First-principles data

HSE06 hybrid DFT gives the (110) surface of Y2PdGa (Fm-3m) (5.0 Å film) a work function of 3.29 eV.
HSE06 hybrid DFT predicts that Pd5Au (C2/m) has a DOS near EF (about ±0.2 eV) of 1.227 states/eV per atom.
HSE06 hybrid DFT predicts that a (001) slab of wolframite-type MgMoO4 (P2/c, monoclinic) (7.3 Å thick) has a VBM depth below vacuum of 8.32 eV.
HSE06 hybrid DFT predicts that Sb(Ca)⁰ in Ca2Pd3Sb2 (C2/m, monoclinic) (28-atom cell, chemical potentials of the pure elements) (remark: doubtful: it includes the strain energy of another functional's geometry) has a ΔEf of 1.69 eV.
DFT (PBEsol) gives a (110) slab of V4W3Cr (P4/mmm, tetragonal) (10.7 Å thick) a work function of 4.86 eV.
HSE06 hybrid DFT predicts that Sb(Nb) (site 1 of 2) in CoNb3S6 (P6322, hexagonal) (1 out of 12) (remark: doubtful: it includes the strain energy of another functional's geometry) has a ΔE_sub of 6.02 eV.
DFT (PBEsol) gives Pt substituting for Rh in La5Rh2In (Fmmm) (1 in 8) a unit-cell parameter a of 11.34 Å, a unit-cell parameter b of 11.23 Å, a unit-cell edge length c of 13.99 Å, an avg. dopant–NN distance (9 neighbors) of 3.082 Å and a volume change per atom of 0.311 %.
HSE06 hybrid DFT predicts that MoRu3 (P63/mmc) has a computed energy gap of 0.00 eV.